Calculated properties

orthorhombic In2AuPt2MgLa3 (space group Amm2, orthorhombic)
functional: DFT (r2SCAN)
electron occupation of the 5d subshell per lanthanum atom: 2.2
mean energy of the filled lanthanum 5d states measured from the Fermi level: -2.40 eV
electron occupation of the 4f subshell per lanthanum atom: 0.2
mean energy of the filled lanthanum 4f states measured from the Fermi level: -1.86 eV
electron occupation of the 5d subshell per platinum atom: 9.0
mean energy of the filled platinum 5d states measured from the Fermi level: -3.27 eV

monoclinic SnPdS4 (space group P2/m, monoclinic)
functional: r²SCAN+rVV10
in-plane electron effective mass: 0.40 m_0
me* (DOS): 1.1 m_0
effective conduction band density of states (300 K): 2.8e+19 per cm³
spacing of the two lowest CBs: 1.23 eV
hole effective mass: 1.1 m_0
effective hole mass in the layer plane: 2.7 m_0

tetragonal MnRb2Br5 (space group I4mm, tetragonal)
functional: r²SCAN+U+rVV10
electron occupation of the 4p subshell per rubidium atom: 6.0
centre of gravity of the occupied Rb 4p states with respect to the top of the valence band: -9.85 eV
electron occupation of the 3d subshell per manganese atom: 5.2
centre of gravity of the occupied Mn 3d states with respect to the top of the valence band: -3.81 eV
electron occupation of the 4p subshell per bromine atom: 5.5
centre of gravity of the occupied Br 4p states with respect to the top of the valence band: -1.88 eV

rhombohedral OsNiSr2O6 (space group R-3, rhombohedral)
functional: r²SCAN+U
size of the spin moment per nickel atom with spin-orbit interaction included: 1.74 μB
size of the spin moment per osmium atom with spin-orbit interaction included: 0.88 μB
total spin moment (SOC included): 3.91 μB per formula unit

trigonal AgPtPd (space group P3m1, trigonal)
functional: DFT (r2SCAN)
electron occupation of the 4d subshell per palladium atom: 9.3
mean energy of the filled palladium 4d states measured from the Fermi level: -2.25 eV
electron occupation of the 5d subshell per platinum atom: 9.0
mean energy of the filled platinum 5d states measured from the Fermi level: -2.86 eV
electron occupation of the 4d subshell per silver atom: 9.8
mean energy of the filled silver 4d states measured from the Fermi level: -4.36 eV

BiFeCr2O8 (space group C2/m)
functional: hybrid DFT (HSE06)
calculated bandgap: 1.6 eV

orthorhombic CuRhTa (space group Imm2, orthorhombic)
functional: DFT (r2SCAN)
electron occupation of the 5d subshell per tantalum atom: 4.0
mean energy of the filled tantalum 5d states measured from the Fermi level: -2.90 eV
electron occupation of the 4d subshell per rhodium atom: 8.3
mean energy of the filled rhodium 4d states measured from the Fermi level: -3.07 eV
electron occupation of the 3d subshell per copper atom: 9.6
mean energy of the filled copper 3d states measured from the Fermi level: -3.44 eV

rhombohedral Y8GeP3Te4 (space group R-3m, rhombohedral)
functional: r²SCAN+rVV10
400–700 nm absorption cross section per volume of a sphere in water in the small-particle limit: 12 μm²/μm³
700–1350 nm absorption cross section per volume of a sphere in water in the small-particle limit: 11 μm²/μm³

Mn2Pd3O8 (space group C2/m)
functional: r²SCAN+U
zz component of the Mn electric-field-gradient tensor in its principal axis system: 3.30 ×10²¹ V/m²
quadrupole asymmetry parameter for manganese: 0.76
absolute value of eQV_zz/h at the manganese nucleus: 26.4 MHz
highest-frequency Mn NQR line: 7.25 MHz

trigonal ZrSc3C2Te2 (space group P3m1, trigonal)
functional: DFT (r2SCAN)
unscreened plasma energy of the conduction electrons: 3.01 eV
smallest eigenvalue of the unscreened plasma frequency tensor: 1.04 eV
lowest-energy plasmon: 0.92 eV
above-plasmon transparency window width: 0.00 eV
percentage of solar radiation absorbed by an opaque slab: 59 %
VLT (10 nm film): 36 %

orthorhombic NiScGe3 (space group Cmmm, orthorhombic)
functional: DFT (r2SCAN)
mean Bader effective charge QB of Sc: 1.58 e
mean Bader effective charge QB of Ni: -0.60 e
mean Bader effective charge QB of Ge: -0.33 e

monoclinic NbTa2Se6 (space group C2/m, monoclinic)
functional: r²SCAN+rVV10
real part ε1 of the complex permittivity for 633 nm light: 0.46
ε2 at 633 nm: 12

tetragonal AuRh5La8 (space group I-4, tetragonal)
functional: DFT (r2SCAN)
Fermi-level DOS including spin-orbit effects: 0.27 per eV per atom

tetragonal Ir5Ti4Zr (space group P4/mmm, tetragonal)
functional: DFT (r2SCAN)
400–700 nm absorption cross section per volume of a sphere in water in the small-particle limit: 8.7 μm²/μm³
700–1350 nm absorption cross section per volume of a sphere in water in the small-particle limit: 4.8 μm²/μm³

monoclinic cesium thorate (space group C2/m, monoclinic)
functional: r²SCAN shifted to the HSE06 gap
direct absorption edge (α = 1 μm⁻¹): 4.73 eV
calculated absorption onset relative to the band gap: 0.35 eV
direct absorption edge (α = 10 μm⁻¹): 5.73 eV
α at 589 nm (direct transitions only): 0.00 per μm
theoretical maximum power conversion efficiency of a 0.5 μm thick solar cell from direct absorption: 0.0 %

monoclinic Be2SrF6 (space group C2/c, monoclinic)
functional: DFT (r2SCAN)
average Bader volume of Sr: 16.9 Å3
average Bader volume of Be: 1.3 Å3
average Bader volume of F: 13.9 Å3

La2CuSb4 (space group P-4m2)
functional: r²SCAN+rVV10
reflectance dip wavelength: 440 nm
reflectance at the local minimum of the reflection spectrum: 39 %

tetragonal Rh2GdB2C (space group I4/mmm, tetragonal)
functional: DFT (r2SCAN)
remark: metallic, and in good metals electrons carry most of the heat
κe at 300 K (Wiedemann–Franz, PBEsol): 41 W/(m K)
ratio of bulk modulus to shear modulus: 3.59
speed of longitudinal sound waves: 5.71 km s⁻¹
shear-wave speed cs: 2.57 km s⁻¹
average elastic wave velocity vm: 2.90 km s⁻¹
ΘD: 374 K
lower limit of lattice thermal conductivity: 1.1 W/(m K)

La3Ni3Bi (space group P63/m)
functional: DFT (r2SCAN)
Drude plasma frequency: 2.54 eV
root-mean-square Fermi velocity: 3.51 ×10⁵ m/s
ρλ: 28.1 ×10⁻¹⁶ Ω m²
ωp,min: 1.49 eV
largest principal value of ωp: 3.86 eV
resistivity–mean free path product along the best axis: 12.6 ×10⁻¹⁶ Ω m²

PmSmTb2N4 (space group P2/m)
functional: DFT (r2SCAN)
average electron effective mass: 0.16 m_0

monoclinic OsInLi4O6 (space group C2, monoclinic)
functional: DFT (r2SCAN)
mean Bader effective charge QB of Li: 0.91 e
mean Bader effective charge QB of In: 1.91 e
mean Bader effective charge QB of Os: 2.27 e
mean Bader effective charge QB of O: -1.30 e

C40 chromium disilicide
functional: r²SCAN + spin-orbit coupling
valence-band spin-splitting energy: 0.00 meV
conduction-band spin splitting: 0.00 meV

orthorhombic BiAu10La (space group Pmmm, orthorhombic)
functional: DFT (r2SCAN)
400–700 nm absorption cross section per volume of a sphere in water in the small-particle limit: 19 μm²/μm³
700–1350 nm absorption cross section per volume of a sphere in water in the small-particle limit: 4.6 μm²/μm³

orthorhombic Ru2WV3 (space group Cmmm, orthorhombic)
functional: DFT (r2SCAN)
average Bader volume of V: 9.5 Å3
average Bader volume of W: 17.7 Å3
average Bader volume of Ru: 17.9 Å3

SbO2(OH) (space group Fdd2)
functional: DFT (r2SCAN)
average electron effective mass: 0.33 m_0

MgMnSnF6 (space group P312)
functional: r²SCAN+U
ratio of bulk modulus to shear modulus: 3.20
speed of longitudinal sound waves: 4.98 km s⁻¹
shear-wave speed cs: 2.34 km s⁻¹
average elastic wave velocity vm: 2.64 km s⁻¹
ΘD: 323 K
lower limit of lattice thermal conductivity: 0.91 W/(m K)

tetragonal Ga3Au4Sr2Si (space group P-4m2, tetragonal)
functional: DFT (r2SCAN)
Drude plasma frequency: 4.83 eV
root-mean-square Fermi velocity: 7.07 ×10⁵ m/s
ρλ: 15.4 ×10⁻¹⁶ Ω m²
ωp,min: 2.33 eV
largest principal value of ωp: 5.68 eV
resistivity–mean free path product along the best axis: 11.1 ×10⁻¹⁶ Ω m²

rhombohedral Al3Zr2Mg (space group R-3m, rhombohedral)
functional: DFT (r2SCAN)
electron occupation of the 4d subshell per zirconium atom: 3.2
mean energy of the filled zirconium 4d states measured from the Fermi level: -1.37 eV
electron occupation of the 3p subshell per aluminum atom: 2.5
mean energy of the filled aluminum 3p states measured from the Fermi level: -3.01 eV

tetragonal Al3GaAu4Y2 (space group P-4m2, tetragonal)
functional: DFT (r2SCAN)
electron occupation of the 4p subshell per gallium atom: 2.5
mean energy of the filled gallium 4p states measured from the Fermi level: -3.52 eV
electron occupation of the 3p subshell per aluminum atom: 2.4
mean energy of the filled aluminum 3p states measured from the Fermi level: -3.39 eV

monoclinic InBaF5 (space group P21/c, monoclinic)
functional: DFT (r2SCAN)
hole effective mass along b: 18 m_0
hole effective mass along c: 24 m_0

CuInAl4S8 (space group R3m)
functional: DFT (r2SCAN)
electron occupation of the 3p subshell per sulfur atom: 4.7
centre of gravity of the occupied S 3p states with respect to the top of the valence band: -3.48 eV

rhombohedral Fe9Ta2Sc (space group R-3m, rhombohedral)
functional: DFT (r2SCAN)
μ_0M_s: 1.32 T
spin polarization at the Fermi level: 8 %